DFT results

the gas-phase dissociation BaF2⁺ → BaF + F⁺ was studied in ωB97M-V//ωB97X-D3(BJ) (remark: not checked against measurements), where its energy of dissociation at 0 K equals 13.45 eV.
Cl loss from GaHCl⁺ to give GaH⁺ in the gas phase was studied in ωB97M-V//ωB97X-D3(BJ) (remark: not checked against measurements), where its energy of dissociation at 0 K equals 3.82 eV.